{"compound": "ScGaAlN₃", "space_group": "I4mm", "system": "-1% biaxial strain in the (001) plane", "method": "DFT (LDA)", "cell volume per atom [Å³ per atom]": 9.4}